We ran r²SCAN+rVV10 on Ti-doped tetragonal Hf0.5Zr0.5O2 (P42/nmc) with 6.25% of the cation sites substituted (coherent with the (111) plane of the polar phase at +3% biaxial strain, in its own most stable orientation, one SQS supercell (Hf15Zr15Ti2O64)) (remark: the tetragonal cell is distorted, and is tetragonal only on average) and found that its effective number of nearest neighbors of O is 3.1 and its average bond distance of O to its bonded neighbors is 2.115 Å. When O-deficient, Mg-doped monoclinic Hf0.5Zr0.5O2 (P21/c), 3.12% of cation sites holding Mg and 1.56% of O sites empty for charge neutrality (coherent with the (111) plane of the polar phase at +3% biaxial strain, in its own most stable orientation, one SQS supercell (Zr16Hf15MgO63)) is calculated with r²SCAN+rVV10, the effective number of nearest neighbors of O is 3.4 and the average bond distance of O to its bonded neighbors is 2.133 Å. We ran r²SCAN+rVV10 on charge-compensated La/Al co-doped polar orthorhombic HfO2 (Pca2_1) with La on 3.12% and Al on 3.12% of cation sites and vacancies on 1.56% of O sites (fully relaxed, single Hf30LaAlO63 SQS) and found that its effective number of nearest neighbors of O is 3.3 and its average bond distance of O to its bonded neighbors is 2.121 Å. When polar orthorhombic (Pca21) Hf0.5Zr0.5O2 with Ba on 6.25% of the cation sites and compensating vacancies on 3.12% of the O sites ((001) film at +2% biaxial strain, one quasi-random Hf15Zr15Ba2O62 cell) is calculated with r²SCAN+rVV10, the effective number of nearest neighbors of O is 3.2 and the average bond distance of O to its bonded neighbors is 2.141 Å. We ran r²SCAN+rVV10 on antipolar Pbca-Hf0.5Zr0.5O2 with 6.25% of the host cations replaced by yttrium and 1.56% of the oxygen sites left vacant to compensate (coherent with the (111) plane of the polar phase at -3% biaxial strain, in its own most stable orientation, one SQS supercell (Hf15Zr15Y2O63)) and found that its effective number of nearest neighbors of O is 3.4 and its average bond distance of O to its bonded neighbors is 2.120 Å. When Li and Y co-doped wurtzite ZnO (16.7% and 16.7% of cation sites, respectively) (fully relaxed, single Zn32Li8Y8O48 SQS) is calculated with r²SCAN+rVV10, the effective number of nearest neighbors of O is 3.9 and the average bond distance of O to its bonded neighbors is 2.003 Å. When antipolar Pbca-Hf0.5Zr0.5O2 with 6.25% of the host cations replaced by gallium and 1.56% of the oxygen sites left vacant to compensate (coherent with the (111) plane of the polar phase at +1% biaxial strain, in its own most stable orientation, one SQS supercell (Hf15Zr15Ga2O63)) is calculated with r²SCAN+rVV10, the effective number of nearest neighbors of O is 3.4 and the average bond distance of O to its bonded neighbors is 2.130 Å. When rocksalt-structured Zn0.67Mg0.33O with substitutional Sr at a cation fraction of 8.33% (fully relaxed, single Zn28Mg16Sr4O48 SQS) is calculated with r²SCAN+rVV10, the effective number of nearest neighbors of O is 5.6 and the average bond distance of O to its bonded neighbors is 2.139 Å. When Pca2₁ ZrO2 with Y on 3.12% and Nb on 3.12% of the cation sites (fully relaxed, single Zr30YNbO64 SQS) is calculated with r²SCAN+rVV10, the effective number of nearest neighbors of O is 3.4 and the average bond distance of O to its bonded neighbors is 2.143 Å. When antipolar Pbca-Hf0.5Zr0.5O2 with 6.25% of the host cations replaced by aluminum and 1.56% of the oxygen sites left vacant to compensate (coherent with the (001) plane of the polar phase at -2% biaxial strain, in its own most stable orientation, one SQS supercell (Hf15Zr15Al2O63)) is calculated with r²SCAN+rVV10, the effective number of nearest neighbors of O is 3.3 and the average bond distance of O to its bonded neighbors is 2.117 Å.